{"compound": "dimerized Si(100) slab (2×1 reconstruction, one terminal H per dimer atom)", "system": "band of the antisymmetric deformation of CH3 bonded to C (2 modes per cell) at the reacting site after the step Si-H* + Si(nPr)(OMe)3 → Si-Si(nPr)(OMe)2* + MeOH, 1.2 nm² cell", "method": "DFT (PBEsol)", "remark": "not checked against measurements; the product may have lower forms; rough, from few k-points", "infrared intensity (per cell, summed over both in-plane directions) [km/mol]": 12}
{"compound": "amorphous SiO₂ with 4.1 OH/nm²", "system": "band of the antisymmetric Si-O stretch of O bonded to two Si (one mode per cell) at the reacting site after the step O-H* + Si2Cl6 → O-Si(SiCl3)Cl2* + HCl (SiCl3 = trichlorosilyl), 1.5 nm² cell", "method": "DFT (PBEsol)", "remark": "not checked against measurements; one small patch, and a learned potential made the glass; the product may have lower forms; rough, from few k-points", "infrared intensity (per cell, summed over both in-plane directions) [km/mol]": 220}